Calculated properties

We ran transition-state theory on optB88-vdW//r2SCAN+rVV10 (no better than guessing on published processes) on the initial uptake of (1,3-cyclohexadiene)(p-cymene)ruthenium with no inhibitor on pristine Ru(0001) compared to a-TiO2 with a surface OH density of 4.1 per nm² (precursor supplied at 10 Pa) (remark: r2SCAN+rVV10 missed its lab check on sticking probabilities; first steps on ideal surfaces, not a film's selectivity; one patch of a glass that a learned potential made; this approach missed its lab check on selectivity; uptake on Ru(0001) may be too high; uptake on TiO2 may be too low) and found that its log10 of the uptake rate on Ru(0001) over that on TiO2 (150 °C) is 0.0.